formula & symmetry & method & ΔHf [eV per atom] \\
\hline
intermetallic CsRbMgPb & Ama2 & PET-MAD-S 1.6 (machine-learned potential) & -0.21 \\
Cd5S6SeZn2 & R3m & DFT (LDA) & -0.75 \\
Ba4BiITe2 & I4/mmm & DFT (LDA) & -1.65 \\
indium suboxide & P-3m1 & SCAN+rVV10 & -0.80 \\